Calculated properties

beta-Si3N4 in P63/m, vacancy of N, charge -2, spin 1/2, on the N site with 3 Si at a mean 1.74 Å, about Cs symmetry, nucleus: N with 3 Si at 1.71 to 1.81 Å, 3.79 Å from the atom with the most spin, mean of 2 alike
functional: PBEsol on HSE06 geometries
isotropic ¹⁴N hyperfine coupling a: 3.09 MHz
axial ¹⁴N hyperfine coupling b (A∥ = a + 2b): 0.36 MHz
quadrupole coupling eQVzz/h of ¹⁴N: -2.20 MHz
net spin on the atom (in its Voronoi cell): 0.013 electrons